Calculations on cubic CsYbF3 (space group Pm-3m) with DSH yield an onset of the high-absorption region (α ≥ 10/μm) of 13.22 eV, a spectral reflectance at 589 nm of 3.356 %, a RI at 589 nm of 1.448, an absorption index k at 589 nm of 0.000, a RI at 193 nm of 1.492 and an absorption index k at 193 nm of 0.000.
With DFT (PBEsol), we obtain for tetragonal ordered Si0.5Ge0.5 (space group P-4m2) ((100)-plane biaxial strain: +1.5%) an onset of the high-absorption region (α ≥ 10/μm) of 1.742 eV, a spectral reflectance at 589 nm of 47.88 %, a RI at 589 nm of 5.093, an absorption index k at 589 nm of 1.402, a RI at 193 nm of 0.693 and an absorption index k at 193 nm of 2.528.
With GW (G₀W₀@r²SCAN), we obtain for tetragonal Sr2CrTaO6 (space group P4/mbm) (remark: not the ground state) an onset of the high-absorption region (α ≥ 10/μm) of 4.271 eV, a spectral reflectance at 589 nm of 13.72 %, a RI at 589 nm of 2.177, an absorption index k at 589 nm of 0.000, a RI at 193 nm of 2.674 and an absorption index k at 193 nm of 0.874.
With DFT (PBEsol), we obtain for monoclinic Cs2LaYO4 (space group P2/m) an onset of the high-absorption region (α ≥ 10/μm) of 4.584 eV, a spectral reflectance at 589 nm of 13.75 %, a RI at 589 nm of 2.178, an absorption index k at 589 nm of 0.000, a RI at 193 nm of 2.349 and an absorption index k at 193 nm of 0.953.
With hybrid DFT (HSE06), we obtain for Zr2N2Te (space group Immm) an onset of the high-absorption region (α ≥ 10/μm) of 3.165 eV, a spectral reflectance at 589 nm of 25.74 %, a RI at 589 nm of 3.058, an absorption index k at 589 nm of 0.066, a RI at 193 nm of 2.132 and an absorption index k at 193 nm of 1.648.
With DFT (r2SCAN), we obtain for monoclinic YSbCu2Te4 (space group P2/m) an onset of the high-absorption region (α ≥ 10/μm) of 1.742 eV, a spectral reflectance at 589 nm of 50.02 %, a RI at 589 nm of 5.137, an absorption index k at 589 nm of 1.857, a RI at 193 nm of 1.389 and an absorption index k at 193 nm of 1.901.
Calculations on Bi2SO6 (space group Cmce) with N12-SX (remark: doubtful: the result may have an error that comes from the set-up or the analysis) yield an onset of the high-absorption region (α ≥ 10/μm) of 3.059 eV.
Calculations on Sb2TeO6 (space group Ccce) with DFT (PBEsol) yield an onset of the high-absorption region (α ≥ 10/μm) of 1.654 eV, a spectral reflectance at 589 nm of 22.43 %, a RI at 589 nm of 2.673, an absorption index k at 589 nm of 0.540, a RI at 193 nm of 2.121 and an absorption index k at 193 nm of 1.550.
With rev-vdW-DF2, we obtain for α-selenium(IV) oxide (sheared by +2.25% between the [110] and [001] axes) an onset of the high-absorption region (α ≥ 10/μm) of 3.762 eV, a spectral reflectance at 589 nm of 16.23 %, a RI at 589 nm of 2.349, an absorption index k at 589 nm of 0.000, a RI at 193 nm of 1.511 and an absorption index k at 193 nm of 1.383. As measured, unstrained SeO2 (P42/mbc) has a refractive index of 1.76 (at 589 nm).
With LAK, we obtain for W3MoO12 (space group I4mm) an onset of the high-absorption region (α ≥ 10/μm) of 2.155 eV, a spectral reflectance at 589 nm of 23.67 %, a RI at 589 nm of 2.809, a RI at 193 nm of 1.515 and an absorption index k at 193 nm of 0.931.
Calculations on γ-tellurium(IV) oxide (space group P212121) (uniaxial [001] strain of +2%, laterally clamped) with SG4 yield an onset of the high-absorption region (α ≥ 10/μm) of 3.307 eV, a spectral reflectance at 589 nm of 19.25 %, a RI at 589 nm of 2.563, an absorption index k at 589 nm of 0.000, a RI at 193 nm of 1.938 and an absorption index k at 193 nm of 1.606. In the lab, unstrained TeO2 (paratellurite, P41212) shows a refractive index of 2.41 (single crystal).
With evGW0@r²SCAN, we obtain for SrAg2SnS3Se (space group P1) an onset of the high-absorption region (α ≥ 10/μm) of 2.875 eV, a spectral reflectance at 589 nm of 21.72 %, a RI at 589 nm of 2.746, an absorption index k at 589 nm of 0.019, a RI at 193 nm of 2.343 and an absorption index k at 193 nm of 1.701.
Calculations on tetragonal sodium hydroselenide (space group P4/nmm) with r²SCAN+D3(BJ) yield an onset of the high-absorption region (α ≥ 10/μm) of 4.909 eV, a spectral reflectance at 589 nm of 10.24 %, a RI at 589 nm of 1.941, an absorption index k at 589 nm of 0.000, a RI at 193 nm of 3.093 and an absorption index k at 193 nm of 1.116.
With hybrid DFT (HSE06), we obtain for Ca2SiSe4 (space group Cmmm) an onset of the high-absorption region (α ≥ 10/μm) of 3.025 eV, a spectral reflectance at 589 nm of 19.75 %, a RI at 589 nm of 2.589, an absorption index k at 589 nm of 0.154, a RI at 193 nm of 2.320 and an absorption index k at 193 nm of 2.227.
With DFT (r2SCAN), we obtain for Fr4AuBr3 (space group Cmmm) an onset of the high-absorption region (α ≥ 10/μm) of 3.730 eV, a spectral reflectance at 589 nm of 8.607 %, a RI at 589 nm of 1.830, an absorption index k at 589 nm of 0.000, a RI at 193 nm of 1.786 and an absorption index k at 193 nm of 0.508.
With r²SCAN+D4, we obtain for tetragonal Yb4P2O (space group I4/mmm) an onset of the high-absorption region (α ≥ 10/μm) of 2.533 eV, a spectral reflectance at 589 nm of 25.48 %, a RI at 589 nm of 3.013, an absorption index k at 589 nm of 0.265, a RI at 193 nm of 1.681 and an absorption index k at 193 nm of 1.671.
With DFT (r2SCAN), we obtain for InNbO4 (space group C2/c) an onset of the high-absorption region (α ≥ 10/μm) of 4.107 eV, a spectral reflectance at 589 nm of 16.23 %, a RI at 589 nm of 2.349, an absorption index k at 589 nm of 0.000, a RI at 193 nm of 2.254 and an absorption index k at 193 nm of 1.125.
Calculations on orthorhombic Ca4TeSF4 (space group Cmmm) (uniaxially strained by +1.2% along [010]) with hybrid DFT (HSE06) yield an onset of the high-absorption region (α ≥ 10/μm) of 4.015 eV, a spectral reflectance at 589 nm of 12.65 %, a RI at 589 nm of 2.104, an absorption index k at 589 nm of 0.000, a RI at 193 nm of 2.267 and an absorption index k at 193 nm of 1.814.
Calculations on Pb2ZnF6 (space group I4/mmm) with DFT (r2SCAN) yield an onset of the high-absorption region (α ≥ 10/μm) of 5.457 eV, a spectral reflectance at 589 nm of 8.862 %, a RI at 589 nm of 1.848, an absorption index k at 589 nm of 0.000, a RI at 193 nm of 2.323 and an absorption index k at 193 nm of 1.018.
Calculations on monoclinic InTaP2O8 (space group C2/m) with DFT (PBEsol) yield an onset of the high-absorption region (α ≥ 10/μm) of 4.004 eV, a spectral reflectance at 589 nm of 12.02 %, a RI at 589 nm of 2.062, an absorption index k at 589 nm of 0.000, a RI at 193 nm of 1.477 and an absorption index k at 193 nm of 1.150.
Calculations on triclinic KAuSe2O8 (space group P-1) with PBE0 yield an onset of the high-absorption region (α ≥ 10/μm) of 5.069 eV, a spectral reflectance at 589 nm of 8.091 %, a RI at 589 nm of 1.795, an absorption index k at 589 nm of 0.000, a RI at 193 nm of 1.827 and an absorption index k at 193 nm of 0.388.
With r²SCANh, we obtain for triclinic MgAs4O8 (space group P-1) an onset of the high-absorption region (α ≥ 10/μm) of 3.830 eV, a spectral reflectance at 589 nm of 12.55 %, a RI at 589 nm of 2.097, an absorption index k at 589 nm of 0.000, a RI at 193 nm of 2.255 and an absorption index k at 193 nm of 0.814.
Calculations on cubic TlSrF3 (space group Pm-3m) (keeping the TlYbF3 lattice) with MS1 yield an onset of the high-absorption region (α ≥ 10/μm) of 4.894 eV, a spectral reflectance at 589 nm of 8.245 %, a RI at 589 nm of 1.806, an absorption index k at 589 nm of 0.000, a RI at 193 nm of 2.024 and an absorption index k at 193 nm of 0.960.
With HSE06+D3(BJ), we obtain for tetragonal ordered Mg0.5Zn1.5SnO3 (space group P4mm) an onset of the high-absorption region (α ≥ 10/μm) of 3.785 eV, a spectral reflectance at 589 nm of 13.24 %, a RI at 589 nm of 2.144, an absorption index k at 589 nm of 0.000, a RI at 193 nm of 2.081 and an absorption index k at 193 nm of 0.809.